Relaxed structures from a DFT study of these cases:
- solid Fe(C15H19O)(C5H5) (C15H19O has SMILES c1c[cH-]c(OC2C3CC4CC(C3)CC2C4)c1); molecular crystal
- gaseous Fe(C15H19O)(C5H5) (C15H19O has SMILES c1c[cH-]c(OC2C3CC4CC(C3)CC2C4)c1)

They can include metastable forms, forms that only their symmetry keeps from distorting, and reference structures, such as a clean host or a free molecule. Many lattices were held, and may come from another functional.

The crystal (Fe(C15H19O)(C5H5)), relaxed in rev-vdW-DF2 with the lattice free:
{"group": "P2_1/c", "cell": {"a": 7.369, "b": 13.494, "c": 15.44, "beta": 101.49}, "sites": [["C", "4e", 0.0001, 0.5064, 0.1518], ["C", "4e", 0.0277, 0.0237, 0.1227], ["C", "4e", 0.0445, 0.0782, 0.7194], ["C", "4e", 0.0568, 0.0998, 0.3029], ["C", "4e", 0.1023, 0.631, 0.2726], ["C", "4e", 0.13, 0.6009, 0.7435], ["C", "4e", 0.1466, 0.5464, 0.3401], ["C", "4e", 0.1876, 0.5079, 0.698], ["C", "4e", 0.2043, 0.0463, 0.7944], ["C", "4e", 0.2071, 0.2288, 0.9921], ["C", "4e", 0.2213, 0.1724, 0.5269], ["C", "4e", 0.2282, 0.0781, 0.2638], ["C", "4e", 0.2721, 0.6916, 0.018], ["C", "4e", 0.3508, 0.7318, 0.5784], ["C", "4e", 0.3553, 0.171, 0.0422], ["C", "4e", 0.3732, 0.6018, 0.0438], ["C", "4e", 0.3787, 0.1687, 0.5984], ["C", "4e", 0.4606, 0.2345, 0.1082], ["C", "4e", 0.4901, 0.1227, 0.3783], ["C", "4e", 0.4999, 0.2263, 0.3579], ["Fe", "4e", 0.4577, 0.2113, 0.4849], ["H", "4e", 0.0006, 0.0363, 0.9268], ["H", "4e", 0.0643, 0.6987, 0.3052], ["H", "4e", 0.0677, 0.0898, 0.0888], ["H", "4e", 0.0857, 0.1449, 0.6864], ["H", "4e", 0.0892, 0.1608, 0.351], ["H", "4e", 0.1024, 0.2024, 0.9369], ["H", "4e", 0.1037, 0.6624, 0.6953], ["H", "4e", 0.1127, 0.5163, 0.9028], ["H", "4e", 0.1224, 0.5237, 0.1231], ["H", "4e", 0.1294, 0.1109, 0.5028], ["H", "4e", 0.1586, 0.7005, 0.9614], ["H", "4e", 0.2245, 0.6491, 0.244], ["H", "4e", 0.2406, 0.1069, 0.8429], ["H", "4e", 0.2434, 0.6249, 0.7974], ["H", "4e", 0.2599, 0.5692, 0.3949], ["H", "4e", 0.2678, 0.1441, 0.2293], ["H", "4e", 0.3078, 0.6544, 0.5754], ["H", "4e", 0.314, 0.5227, 0.6716], ["H", "4e", 0.3294, 0.0301, 0.7672], ["H", "4e", 0.3529, 0.53, 0.0111], ["H", "4e", 0.384, 0.0933, 0.0311], ["H", "4e", 0.4128, 0.2339, 0.8039], ["H", "4e", 0.4155, 0.7139, 0.3444], ["H", "4e", 0.4311, 0.1033, 0.6368], ["O", "4e", 0.3852, 0.0493, 0.3324]]}

A free molecule (20 C, 1 Fe, 24 H and 1 O atoms), relaxed in rev-vdW-DF2:
46
pbc="F F F"
H 3.212 -3.02 0.752
H 3.322 -2.625 2.482
H 2.385 -1.242 -0.913
H 1.919 0.366 -0.306
H -0.552 -3.072 0.603
H 0.928 -3.278 -0.357
H 2.647 -0.294 3.305
H 2.083 0.924 2.138
H -0.396 -2.498 3.085
H 1.193 -2.304 3.854
H -1.209 -0.826 1.457
H 3.767 -0.598 1.076
H 1.288 -4.01 2.017
H -0.107 -1.032 -0.792
H 0.15 -0.066 3.383
H 0.497 3.45 -2.621
H -1.95 3.693 -3.765
H 1.001 0.811 -2.269
H -2.967 1.202 -4.106
H -1.15 -0.58 -3.174
H -4.314 1.407 -1.259
H -3.259 3.887 -0.924
H -2.573 -0.396 -0.244
H -0.847 3.602 0.321
O -0.262 0.973 1.027
C 2.731 -2.446 1.565
C 1.921 -0.71 -0.063
C 0.483 -2.706 0.476
C 2.078 -0.154 2.369
C 0.636 -2.142 2.915
C -0.182 -0.448 1.29
C 2.73 -0.947 1.224
C 1.286 -2.935 1.768
C 0.478 -1.206 0.128
C 0.633 -0.64 2.573
C -0.16 2.63 -2.906
C -1.452 2.759 -3.513
C 0.105 1.235 -2.713
C -1.991 1.443 -3.691
C -1.03 0.502 -3.194
C -3.366 1.641 -0.78
C -2.808 2.95 -0.603
C -2.442 0.683 -0.238
C -1.536 2.808 0.044
C -1.331 1.416 0.304
Fe -1.59 1.794 -1.726
